{"formula": "Mo(CH3C(O)CHC(CH2)O) adsorbed on Mo(321)", "xc": "rev-vdW-DF2", "intra-adsorbate Mo–O bond length [angstrom]": 1.99, "longest C-O bond length in the adsorbate [angstrom]": 1.40}
{"formula": "MoOCl2 on Si-terminated tetragonal MoSi2(112)", "xc": "rev-vdW-DF2", "remark": "some starts fell apart, so it may be short-lived", "intra-adsorbate Mo–O bond length [angstrom]": 2.07}